Simulation summary

formula, system, functional, remark, ΔE of ligand uptake [eV]
fluorinated (-111) facet of m-ZrO2 carrying 18.0 F per square nanometre, "reaction Zr* + N2H4(g) → Zr(N2H4)* at a top Zr atom (originally bonded to 6 F; already out on the surface, 6.4 Å from its lattice site), with surface reconstruction, 1.33 nm² surface cell", r2SCAN+rVV10, "not checked against measurements; a state may be metastable; includes a rearrangement of the surface; the surface has many rebuilt forms, and lower ones may exist; the surface is metastable, as it has a lower form", -1.57
ScF3(100) at its fivefold site, "reaction Sc(C2H5)* + F* + C2H6(g) → Sc(C2H5)2* + HF(g) at a top Sc atom (originally bonded to 5 F), 1.62 nm² cell", RPBE//r2SCAN+rVV10, not checked against measurements; includes a rearrangement of the surface, 3.30
(111) CdF2 surface, "reaction Cd(acac)* + F* + Hacac(g) → Cd(acac)2* + HF(g) at a top Cd atom (originally bonded to 7 F), 1.50 nm² slab cell", rev-vdW-DF2//r2SCAN+rVV10, not checked against measurements, 0.21
"fluorinated α-Al2O3(0001), with 10.2 F per nm²", "reaction Al(acac)* + F* + Hacac(g) → Al(acac)2* + HF(g) at a top Al atom (originally bonded to 3 F and 3 O), in a rebuilt form of the surface, 1.37 nm² cell", RPBE//r2SCAN+rVV10, "not checked against measurements; crowded by its periodic images; the surface has many rebuilt forms, and lower ones may exist", 0.85
(110) CuCl surface, "reaction Cu* + CO(g) → Cu(CO)* at a top Cu atom (originally bonded to 3 Cl), 1.60 nm² slab cell", RPBE//r2SCAN+rVV10, "not checked against measurements; the whole slab distorted, so it may not be the real surface", -0.67
α-AlF3(01-12) carrying one AlF3 adspecies, "reaction Al(CH3CN)* + CH3CN(g) → Al(CH3CN)2* at the added Al atom (originally bonded to 5 F), 1.92 nm² slab cell", HSE06-D3(BJ)//r2SCAN+rVV10, not checked against measurements; a state may be metastable, -1.62
CoCl2(10-14) carrying one additional CoCl2 formula unit, "reaction Co(PEt3)* + PEt3(g) → Co(PEt3)2* at the added Co atom (originally bonded to 4 Cl), 1.49 nm² slab cell", HSE06-D3(BJ)//r2SCAN+rVV10, not checked against measurements; another spin state is close in energy, -1.34
fluorinated anatase TiO2(101) surface bearing 10.3 F per nm², "reaction Ti* + F* + SiH4(g) → TiH* + SiH3F(g) at a top Ti atom (originally bonded to 4 O and 2 F), 1.16 nm² slab cell", RPBE//r2SCAN+rVV10, not checked against measurements; a state may be metastable, 0.56
(110) ZnF2 surface, "reaction Zn(OH)* + F* + H2O(g) → Zn(OH)2* + HF(g) at a top Zn atom (originally bonded to 5 F), 1.65 nm² slab cell", HSE06-D3(BJ)//r2SCAN+rVV10, not checked against measurements, 0.10
(001) CuCl2 surface, "reaction Cu(acnac)* + Cl* + Hacnac(g) → Cu(acnac)2* + HCl(g) (acnac = 4-iminopent-2-en-2-olate) at a top Cu atom (originally bonded to 4 Cl), 1.67 nm² slab cell", RPBE//r2SCAN+rVV10, "not checked against measurements; a lower magnetic state may exist; a state is an ion pair, not a neutral adsorbed molecule; a state may be metastable; an electron also moves, which the equation doesn't show; its electronic state is in doubt", 0.08
"GaN(0001), with three Cl for every four top Ga atoms", "reaction Ga(acnac)* + Cl* + Hacnac(g) → Ga(acnac)2* + HCl(g) (acnac = 4-iminopent-2-en-2-olate) at a top Ga atom (originally bonded to 3 N and 2 Cl), 1.05 nm² cell", rev-vdW-DF2//r2SCAN+rVV10, "not checked against measurements; a state is an ion pair, not a neutral adsorbed molecule; a state may be metastable; crowded by its periodic images; the polar slab has an unscreened field", 2.28
fluorine-terminated bixbyite-type In2O3(111) with a F surface density of 3.4 nm⁻², "reaction In(OCH3)* + F* + Si(CH3)3(OCH3)(g) → In(OCH3)2* + SiF(CH3)3(g) at a top In atom (originally bonded to 3 O and 3 F), 1.78 nm² slab cell", HSE06-D3(BJ)//r2SCAN+rVV10, not checked against measurements, -0.43
HfF4(100) carrying one additional HfF4 formula unit, "reaction HfH2* + F* + H2(g) → HfH3* + HF(g) at the added Hf atom (originally bonded to 6 F), 1.52 nm² slab cell", HSE06-D3(BJ)//r2SCAN+rVV10, not checked against measurements, 1.79
GaF3(01-12) at its fivefold site, "reaction GaH2* + F* + H2(g) → GaH3* + HF(g) at a top Ga atom (originally bonded to 5 F), 2.01 nm² slab cell", ωB97M-V//r2SCAN+rVV10, not checked against measurements; a state may be metastable, 1.34
amorphous HfOF2, "reaction Hf(acac)3* + F* + Hacac(g) → Hf(acac)4* + HF(g) at a top Hf atom (originally bonded to 6 F), 1.39 nm² cell", rev-vdW-DF2//r2SCAN+rVV10, not checked against measurements; a state may be metastable; crowded by its periodic images; one site of one small amorphous model, 0.85
BaF2(111), "reaction Ba(CH3)* + F* + CH4(g) → Ba(CH3)2* + HF(g) at a top Ba atom (originally bonded to 7 F), 1.48 nm² cell", HSE06-D3(BJ)//r2SCAN+rVV10, not checked against measurements, 3.04
fluorine-terminated bixbyite-type Y2O3(111) with a F surface density of 3.1 nm⁻², "reaction YH2* + F* + SiH4(g) → YH3* + SiH3F(g) at a top Y atom (originally bonded to 3 O and 3 F), 1.94 nm² slab cell", RPBE//r2SCAN+rVV10, not checked against measurements, 1.20
(001) SnF4 surface, "reaction Sn(OCH3)2* + F* + Si(CH3)3(OCH3)(g) → Sn(OCH3)3* + SiF(CH3)3(g) at a top Sn atom (originally bonded to 6 F), 1.65 nm² slab cell", RPBE//r2SCAN+rVV10, not checked against measurements, -0.13
(0001) LaF3 surface, "reaction La* + F* + CF3COOH(g) → La(CF3COO)* + HF(g) at a top La atom (originally bonded to 9 F), 1.33 nm² slab cell", rev-vdW-DF2//r2SCAN+rVV10, not checked against measurements, -0.14
bare CaO(100), "reaction CaCl2(py)* + pyridine(g) → CaCl2(py)2* (py = pyridine) at a top Ca atom (originally bonded to 5 O), 1.37 nm² cell", RPBE//r2SCAN+rVV10, not checked against measurements; a state may be metastable; crowded by its periodic images, 0.58
(110) face of rutile SnO2 without adsorbates, "reaction Sn(SCH3)2* + CH3SH(g) → Sn(SCH3)3* + H* (on O) at a top Sn atom (originally bonded to 5 O), 1.29 nm² slab cell", rev-vdW-DF2//r2SCAN+rVV10, not checked against measurements; a state may be metastable; sensitive to the slab's thickness, -0.77
"Ga2O3(010) (β phase, bare surface)", "reaction GaCl3(PEt3)* + PEt3(g) → GaCl3(PEt3)2* at a top Ga atom (originally bonded to 3 O), 1.37 nm² slab cell", rev-vdW-DF2//r2SCAN+rVV10, "not checked against measurements; a state may be metastable; crowded by its periodic images; the surface is metastable, as it has a lower form", -0.36
(110) MgF2 surface, "reaction Mg(CF3COO)* + F* + CF3COOH(g) → Mg(CF3COO)2* + HF(g) at a top Mg atom (originally bonded to 5 F), 1.58 nm² slab cell", ωB97M-V//r2SCAN+rVV10, not checked against measurements; a state may be metastable, 0.15
(111) CaF2 surface, "reaction Ca(HCOO)* + F* + HCOOH(g) → Ca(HCOO)2* + HF(g) at a top Ca atom (originally bonded to 7 F), 1.52 nm² slab cell", RPBE//r2SCAN+rVV10, not checked against measurements, 0.48